{"compound": "B4PNSb2", "space_group": "No. 160", "method": "DFT-r2SCAN", "ΔEf [eV per atom]": 0.5}
{"compound": "TlIn3H4S4", "space_group": "P1", "method": "vdW-DF-cx", "remark": "doubtful: it includes the strain energy of another functional's geometry", "ΔEf [eV per atom]": -0.3}
{"compound": "Ba3CaAu", "space_group": "No. 221", "method": "vdW-DF-cx", "ΔEf [eV per atom]": -0.1}
{"compound": "RhCu3", "space_group": "No. 47", "method": "DFT-r2SCAN", "ΔEf [eV per atom]": 0.1}